Computed values

CaLa2Ni2 in P4/mbm was studied in r2SCAN, where its shortest Ni–Ni bond length equals 2.59 angstrom, its closest La–Ni contact distance equals 2.98 angstrom and its closest Ca–Ni contact distance equals 3.16 angstrom.
Sc15Si9C in P6_3mc was studied in r2SCAN, where its closest Sc–C contact distance equals 2.27 angstrom and its closest Sc–Si contact distance equals 2.73 angstrom.
CaNi2Zn3 in P6/mmm was studied in r2SCAN, where its closest Ni–Zn contact distance equals 2.47 angstrom and its closest Ca–Ni contact distance equals 3.01 angstrom.
Within r2SCAN, La3SbN2 in Pmmn is found to have a closest La–N contact distance of 2.35 angstrom and a closest La–Sb contact distance of 3.33 angstrom.
Within r2SCAN+rVV10, RaThBi2 in R-3m is found to have a closest Th–Bi contact distance of 3.27 angstrom and a closest Ra–Bi contact distance of 3.64 angstrom.
Within r2SCAN, D019 Fe3Ga in P6_3/mmc is found to have a shortest Fe–Fe bond length of 2.47 angstrom and a closest Fe–Ga contact distance of 2.58 angstrom.
V2CoNi in P4/mmm was studied in r2SCAN, where its closest V–Co contact distance equals 2.54 angstrom and its closest V–Ni contact distance equals 2.54 angstrom.
MgAu7Al2 in I4/mmm was studied in r2SCAN, where its closest Au–Al contact distance equals 2.59 angstrom, its shortest Au–Au bond length equals 2.88 angstrom and its closest Mg–Au contact distance equals 2.88 angstrom.
Within r2SCAN, Nb2V2W in Cmcm is found to have a shortest V–V bond length of 2.49 angstrom, a closest V–W contact distance of 2.65 angstrom, a closest Nb–V contact distance of 2.70 angstrom and a shortest Nb–Nb bond length of 2.75 angstrom.
Within r2SCAN, Ag5Al4 in P-1 is found to have a closest Ag–Al contact distance of 2.72 angstrom.
Within r2SCAN+U, Na2CaUCl8 in P2/m is found to have a closest Ca–Cl contact distance of 2.62 angstrom, a closest U–Cl contact distance of 2.62 angstrom and a closest Na–Cl contact distance of 2.68 angstrom.
Within r2SCAN+rVV10, ZnAs2F8 in C2/c is found to have a closest As–F contact distance of 1.76 angstrom and a closest Zn–F contact distance of 1.96 angstrom.
Y4AsS2 in C2/m was studied in r2SCAN, where its closest Y–S contact distance equals 2.73 angstrom and its closest Y–As contact distance equals 2.79 angstrom.
Within r2SCAN, TiIrCu in Cmcm is found to have a shortest Cu–Cu bond length of 2.43 angstrom, a closest Ir–Cu contact distance of 2.58 angstrom and a closest Ti–Ir contact distance of 2.59 angstrom.
ScCrPt6 in P4/mmm was studied in r2SCAN, where its closest Cr–Pt contact distance equals 2.77 angstrom, its shortest Pt–Pt bond length equals 2.77 angstrom and its closest Sc–Pt contact distance equals 2.78 angstrom.
orthorhombic Ca2Ge was studied in r2SCAN, where its closest Ca–Ge contact distance equals 2.99 angstrom.
HfRuZn4 in F-43m was studied in r2SCAN, where its shortest Zn–Zn bond length equals 2.46 angstrom, its closest Ru–Zn contact distance equals 2.89 angstrom and its closest Hf–Zn contact distance equals 2.90 angstrom.
Within r2SCAN, NbMnAs2 in Pnma is found to have a closest Mn–As contact distance of 2.48 angstrom and a closest Nb–As contact distance of 2.64 angstrom.
LaNiGeSi in Cmcm was studied in r2SCAN, where its closest Ni–Si contact distance equals 2.34 angstrom, its closest Ni–Ge contact distance equals 2.40 angstrom and its closest La–Si contact distance equals 3.15 angstrom.
Within r2SCAN, LiHg2(NO3)2 in C2/m is found to have a closest N–O contact distance of 1.23 angstrom, a closest Li–O contact distance of 2.08 angstrom and a shortest Hg–Hg bond length of 2.75 angstrom.
Ba4B11O20F in Cmc2_1 was studied in r2SCAN, where its closest B–O contact distance equals 1.34 angstrom, its closest Ba–F contact distance equals 2.56 angstrom and its closest Ba–O contact distance equals 2.64 angstrom.
Mn2VO4 in P1 was studied in r2SCAN+U, where its closest V–O contact distance equals 1.80 angstrom and its closest Mn–O contact distance equals 1.91 angstrom.
Within r2SCAN, Ba2ScPt4Sn3 in P-4m2 is found to have a closest Pt–Sn contact distance of 2.70 angstrom, a closest Sc–Pt contact distance of 2.75 angstrom and a closest Ba–Pt contact distance of 3.54 angstrom.
Within r2SCAN, PuSb4O12 in Im-3 is found to have a closest Sb–O contact distance of 1.97 angstrom and a closest Pu–O contact distance of 2.52 angstrom.